Al2O3/GaN(0001), Ga vacancy (charge -3; 6.1 Å into the GaN from the interface at the Ga face (0001) of GaN; nearest its centre are N at 2.1 Å, N at 2.1 Å and N at 2.1 Å) in a stack; PBEsol on HSE06 geometries (remark: atoms' shifts narrowly missed their lab check; one small model of the interface; the glass has partly ordered); initial-state ΔBE(N 1s) due to the defect (avg. of 3 atoms, 2.1 Å from defect center) -2.44 eV; defect-induced initial-state N 1s core-level shift for one atom 2.3 Å from the defect center -2.35 eV; defect-induced initial-state Ga 2p core-level shift for one atom 3.0 Å from the defect center -1.32 eV; mean initial-state Ga 2p core-electron binding energy shift (ΔCEBE) induced by the defect on 6 atoms lying 3.1 Å from its centre, the lower in value of 2 classes at that radius -1.34 eV; defect-induced initial-state Ga 2p binding-energy shift averaged over 3 atoms 3.1 Å from the defect center (higher-valued of 2 site types at that distance) -1.30 eV; initial-state ΔBE(Ga 2p) due to the defect (avg. of 2 atoms, 3.2 Å from defect center) -1.33 eV
Nb4N3 (I4/mmm), indium diffusing by the vacancy mechanism, substitutional on the Nb site, paired with V_Nb; optB86b-vdW on r²SCAN geometries (remark: not checked against measurements; the host rearranges differently round the pair and the lone vacancy); impurity–vacancy binding energy (positive if attractive) 0.77 eV
V_O with added N near the a-HfO2/a-InGa3Zn2O8 interface, z = 2.0 Å into amorphous HfO2, with z = 0 at interface 1; r2SCAN meta-GGA (remark: one site in one model; the defect moves or rebonds away from this site; includes a wider rearrangement of the stack; the same calculation in HSE06 missed its lab check); (+5/+4) charge transition level above the a-InGa3Zn2O8 VBM 1.08 eV
amorphous InZnO_x (In/Zn = 1/5), In atom (with a share of the trapped electrons; neighbours O at 2.16, 2.18, 2.18 and 2.29 Å; nearest metal Zn at 2.65 Å; 2.1 Å from the defect) at an O vacancy holding one H (charge -1; as H on metal; the missing O was bonded to 1 In and 3 Zn; nearest metals Zn at 1.6 Å, Zn at 1.9 Å, In at 2.1 Å, Zn at 2.5 Å and Zn at 3.1 Å); r2SCAN meta-GGA (remark: a learned potential made the glass; it may ionize in a larger cell; metals trap two of the electrons, and in HSE06 such forms are almost never as stable as charge +1); excess s-electron population in the atomic sphere over that of the same atom in the absence of the defect 0.11
protonolysis channel of the gas-phase Ti(CH3)Cl3 + HN(CH3)2 reaction leading to Ti(N(CH3)2)(CH3)Cl2 + HCl; ωB97X-D3(BJ); internuclear separation of the reacting Ti–Cl bond in the first reactant 2.17 Å; BO_Mayer(Ti–Cl) of the reacting bond in reactant 1 1.15; Hirshfeld charge q_Ti in reactant 1 0.45 e; length of the hydrogen–nitrogen bond that reacts in the second reactant 1.01 Å; Mayer bond order of the second reactant's reacting hydrogen–nitrogen bond 0.98
ordered In0.5Al0.5P (P-4m2), Y_{Al}; r2SCAN meta-GGA; Q_Bader(Y), q = 0 1.85 e
amorphous InGaO_x (In/Ga = 1/2), In atom (with a share of the trapped electrons; neighbours O at 2.10, 2.10 and 2.19 Å; nearest metal Ga at 2.67 Å; 1.67 Å from the defect) at an O vacancy (charge 0; the missing O was bonded to 1 In and 2 Ga; nearest metals In at 1.7 Å, Ga at 1.8 Å, Ga at 2.8 Å, Ga at 3.1 Å and In at 3.3 Å); r2SCAN meta-GGA (remark: a learned potential made the glass; includes a lasting rearrangement of the glass); excess s-electron population in the atomic sphere over that of the same atom in the absence of the defect 0.15
rhombohedral LaAlO3, Bi on Al's site, net spin 0 μB at charge +2 and 1 μB at charge +1; HSE06 hybrid DFT (remark: one charge is never the lowest (negative U)); trap level Et − Ev (2+/+) 3.05 eV; trap depth Ec − Et (2+/+) 2.42 eV
boundary diffusion of Ta along the Σ5 (001) TGB in face-centered cubic Rh; RPBE (remark: the same calculation in r2SCAN missed its lab check; may depend on the cell's width); Ta interstitial(cy) migration barrier along [310] 1.03 eV; Ta interstitial(cy) migration barrier along [-130] 1.05 eV
a single W adatom on two layers of pseudomorphic Pt on Ir(111); RPBE (remark: the same calculation in r2SCAN+rVV10 missed its lab check on metal adatoms; the added element's arrangement is assumed); adatom binding energy relative to the free atom (negative = bound) -4.893 eV
ZnGaInO4 (P2/m), Li_{Zn}-N_{O} associate, cation-ordered structure, O site coordinated by 2 Ga + 2 Zn, average distance 2.03 Å, total magnetic moment 2 μB for q = +2 and 1 μB for q = +1, metastable configuration for q = +1; DD-r²SCAN (remark: one charge is never the lowest (negative U); one vibration describes it poorly; such barriers missed their lab check, and real ones can be far lower); classical barrier for electron capture at charge state +2 (configuration-coordinate diagram) 0.09 eV; Marcus barrier for conduction-band electron capture by the +2 charge state 0.07 eV; Marcus barrier for hole capture in charge state +1 0.01 eV
m-HfO2, Sc_{Hf}-Si_{Hf} associate, charge -1, atom: O with 1 Si at 1.63 Å, 1 Hf at 2.04 Å and 1 Sc at 2.17 Å, 1.6 Å from the defect; HSE06 ΔSCF on r²SCAN geometries (remark: such values missed their lab check); oxygen 1s core-electron binding energy minus its value at the same site in the defect-free lattice 0.61 eV; O 1s core-level binding energy shift relative to the average over O sites in the perfect crystal 0.35 eV